Computed values

Lu2MgZrN4 (space group I4/mmm) / DFT (r2SCAN) / bulk elastic modulus 191 GPa
Al6 Ba3 La6 O35 Re4 Sr6 (space group No. 71) / DFT (r2SCAN) / bulk elastic modulus 166 GPa
La2 Th3 (space group No. 166) / r2SCAN+rVV10 / bulk elastic modulus 42 GPa
K4Fe3GaO8 (space group Cc) / r2SCAN+U / bulk elastic modulus 59 GPa